MoBi4TeO12 in P21, #4
functional: HSE
calculated direct gap Eg^dir: 3.10 eV